Calculated properties

According to DFT (PBE), ordered TlIn₀.₅Ga₀.₅Se₂ (#121) ([001] axis strained uniaxially by +1.5%) (remark: without LO-TO splitting) has a top zone-centre optical mode of 235 cm^-1.
As measured, Fe (Im-3m) has a shear modulus of 82 GPa (α bcc), a Young's modulus of 207 GPa (annealed) and a C11 of 237 GPa (bcc, 250 K). At the r2SCAN meta-GGA level, α-Fe shows a near-Fermi-level density of states (DOS, window half-width ≈ 0.2 eV) of 0.757 states/eV per atom, a ⟨v_F⟩ of 4.453 10⁵ m/s, a spin polarization near the Fermi level of -67.46 %, a Hill shear modulus of 63.95 GPa, a VRH Young's modulus of 171.9 GPa and an elastic modulus C11 of 227.3 GPa.
At the DFT (PBEsol) level, Ga₄NiPdLa₂ (#38) ([010] axis strained uniaxially by -0.5%) shows a calculated energy band gap of 0.0 eV.
At the DFT (PBE) level, Cu₄V₂ZrSi₆ (#139) shows a lattice constant a of 3.592 Å and a unit-cell edge length c of 27.18 Å.